We ran r2SCAN+rVV10 on TaBF8 (P21, no. 4) and found that its volume is 12.8 A^3/atom. When ScTa6Ge (Pmma, no. 51) is calculated with r2SCAN, the volume is 18.4 A^3/atom. We ran r2SCAN+rVV10 on Ca3LaAs3 (R3c, no. 161) and found that its volume is 26.1 A^3/atom. When MoP2S2 (P3m1, no. 156) is calculated with r2SCAN+rVV10, the volume is 19.4 A^3/atom.